Computed values

Si0.5Ge0.5(100)-(2×1), with one H on each dimer atom, then modified (H replaced by F: 4.9 per nm²), recoil ejection of SiF3 from the surface, kick along the outward normal to the group SiF3 as a whole, which has 1 Si-Ge bond to the surface and whose Si lies 0.89 Å below the highest atom, 1.22 nm² cell at 0 K by PBEsol on r2SCAN geometries (remark: not checked against measurements) -> rigid separation energy of neutral SiF3 from the surface (no atoms relaxed) 2.92 eV